Simulation summary

## mullite-type Mn2NdO5
r2SCAN+U results
Weiss temperature neglecting the 4f magnetic moments: 28 K

## MnSmSbO in P4/nmm
r²SCAN results
Weiss temperature neglecting the 4f magnetic moments: -2380 K

## RuHoSr2O6 in P21/c
r²SCAN results
Weiss temperature neglecting the 4f magnetic moments: -209 K

## double perovskite OsNd2LiO6
r²SCAN results
Weiss temperature neglecting the 4f magnetic moments: -119 K